1. amorphous phase of InGaZnO4 (270 K/ps quench), Ga atom (bonded to 4 O; 3.71 Å from the defect) at an O vacancy holding one H (charge +1; as H on metal; the missing O was bonded to 2 In and 1 Zn; nearest metals Zn at 1.9 Å, In at 2.1 Å, In at 2.3 Å, Ga at 3.2 Å and Ga at 3.3 Å): LAK on r2SCAN geometries (remark: such values missed their lab check; a learned potential made the glass) C_Q(⁷¹Ga) 19.0 MHz